We ran DFT-PBEsol on Ta3Mo3N4(1 1 0) [P4mm] (8.5 Å slab) and found that its electron work function is 3.61 eV.

When corundum-type Ti2O3(0001) (4.6 Å slab) is calculated with DFT-PBE, the density of states N(E) averaged over approximately EF ± 0.2 eV is 0.634 states/eV per atom.

We ran PBE+D3(BJ) on a substitutional niobium impurity at the tin site (NbSn) (next to 6 S) in TiSn2S2Se4 [P3m1] (doped with 25% niobium) (remark: doubtful: the moment doesn't fit the electron count, so bands are partly filled on this k-mesh) and found that its total magnetization of the cell is 0.501 Bohr magnetons and its maximum site-projected spin moment is 0.270 Bohr magnetons.

When Ni2In3(10-10) [P-3m1] (7.5 Å slab) is calculated with DFT-PBEsol, the electron work function is 4.40 eV.

We ran DFT (LDA) on a sheet of W2S3Te [Pmn21] (1 layer) (remark: doubtful) and found that its ionisation energy is 6.06 eV.

When the (100) surface of MnP-type IrSi [Pnma] (5.5 Å film) is calculated with PET-MAD-S 1.6 (machine-learned potential), the surface energy γ is 2.68 J m-2.

When Bi substituting for Sn in Sn2GeSiO8 [Cmmm] (1 in 4) is calculated with rSCAN (remark: doubtful), the total magnetization of the cell is 0.262 Bohr magnetons and the maximum site-projected spin moment is 0.049 Bohr magnetons.

We ran PBE+D3(BJ) on an atomically thin sheet of Bi2SSe2 [R-3m] (layer number N = 1) and found that its electron affinity is 4.97 eV.

When a neutral In-on-Al antisite (site 2 of 2) in ScInAl2O6 [R3] (40-atom cell, from the pure elements) is calculated with MACE-MPA-0 (machine-learned potential), the formation energy E_f is 4.52 eV.

We ran WC on an atomically thin sheet of Ge4S2SeTe (remark: doubtful) and found that its electron affinity is 3.42 eV.

We ran DFT-PBE on TaW2(0 0 1) [Fmmm] (13.6 Å slab) and found that its density of states N(E) averaged over approximately EF ± 0.2 eV is 0.631 states/eV per atom.

We ran hybrid DFT (HSE06) on ZrTi3Cr2N6 [P2/m] (remark: doubtful) and found that its maximum site-projected spin moment is 2.562 Bohr magnetons.

We ran r2SCAN+rVV10 on an atomically thin sheet of α-Bi2Se3 (layer number N = 1) and found that its ionisation energy is 6.23 eV.

When YSc2InN4 [P4mm] is calculated with DFT-PBEsol, the computed maximum gap around the Fermi energy is 0.354 eV and the computed energy separation between the highest filled and lowest empty states is 0.354 eV.

We ran DFT-PBEsol on Mo3InTe3 [P63/m] (remark: doubtful: it includes the strain energy of another functional's geometry) and found that its E_f is -0.22 eV/atom.

When the (11-20) surface of SnGe [P3m1] (4.3 Å film, hydrogen-capped) is calculated with DFT (LDA), the electron affinity is 3.66 eV.

We ran PET-OMat-S (machine-learned potential) on a neutral As vacancy (site 3 of 4) in In5NAs4 [Cm] (30-atom cell, from the pure elements) and found that its formation energy E_f is 1.75 eV.

We ran DFT-PBEsol on Ga3AsN2 [I-4m2] and found that its crystal density is 5.936 g/cm3, its average distance from each atom to its closest neighbor is 2.067 Å, its unit-cell parameter a is 3.463 Å, its c is 14.56 Å, its average distance d_avg from N to the 4 nearest atoms is 2.011 Å and its average distance d_avg from As to the 4 nearest atoms is 2.353 Å.

When a neutral Li interstitial in wadsleyite (Mg2SiO4) [Imma] (28-atom cell) is calculated with DFT-PBEsol, the computed maximum gap around the Fermi energy is 4.671 eV and the computed energy separation between the highest filled and lowest empty states is 0.000 eV. Experiment gives undoped Mg2SiO4 (forsterite, Pnma) a band gap of 8.8 eV (298 K, approximate value).

When a neutral Mg-on-Si antisite in Mg2SnSiN4 [I-4] (32-atom cell) is calculated with DFT-PBEsol, the avg. 1NN radial relaxation around the defect (+ outward, − inward) is 0.259 Å and the greatest distance moved by any host atom is 0.261 Å.

When the (100) surface of GaAlN2 [Pmn21] (4.7 Å film) is calculated with DFT (LDA) (remark: doubtful: it includes the strain energy of another functional's geometry), the surface energy γ is 2.38 J m-2.

When a neutral Mo-on-Te antisite in MoSeTe [P-6m2] (24-atom cell) is calculated with rev-vdW-DF2, the avg. 1NN radial relaxation around the defect (+ outward, − inward) is -0.066 Å and the greatest distance moved by any host atom is 0.079 Å.

We ran BLYP on ZrMo2N3(0 1 0) [Cmc21] (22.5 Å slab) and found that its density of states N(E) averaged over approximately EF ± 0.2 eV is 0.377 states/eV per atom.

We ran DFT-PBEsol on In substituting for Zn in Be3ZnO3Se [Pm] (1 in 4) and found that its unit-cell parameter a is 5.224 Å, its lattice parameter b is 3.133 Å, its c is 5.502 Å, its average distance from the dopant site to its 3 nearest neighbors is 2.229 Å and its ΔV/V (per-atom volumes) is 3.489 %.

We ran DFT-PBEsol on PdNiSi2 [P21/m] and found that its unit-cell parameter a is 5.351 Å, its lattice parameter b is 3.389 Å, its c is 5.839 Å, its crystal density is 6.941 g/cm3, its average distance from each atom to its closest neighbor is 2.327 Å and its angle between the a and c axes of the conventional cell is 90.46 degrees.

When ordered ZnSe0.5Te0.5 [P3m1] is calculated with Stillinger-Weber (force field), the K0 is 78 GPa.

We ran DFT (LDA) on a substitutional tin impurity at the aluminum site (SnAl) in CuAlGe2P4 [I-4] (1 in every 4 substituted) (remark: doubtful: it includes the strain energy of another functional's geometry) and found that its substitution energy is 1.96 eV.

When HfSiO4(0 1 0) [Cmmm] (13.1 Å slab) is calculated with DFT-PBEsol, the ionisation energy is 7.19 eV.

When NbMoN2 [P-6m2] is calculated with DFT-PBEsol, the unit-cell parameter a is 2.898 Å, the c is 11.31 Å, the crystal density is 8.757 g/cm3, the average distance from each atom to its closest neighbor is 2.186 Å and the shortest interatomic distance is 2.171 Å.

When ordered Cd0.2Zn0.8S(11-20) [R3m] (5.8 Å slab) is calculated with DFT-PBEsol, the ionisation energy is 6.12 eV.

We ran DFT-PBEsol on TaVP2O10 [Cm] and found that its computed energy gap is 1.64 eV.

We ran EAM (force field) on γ-TiAl(1 1 0) [P4/mmm] (17.9 Å slab) and found that its surface energy γ is 1.18 J m-2.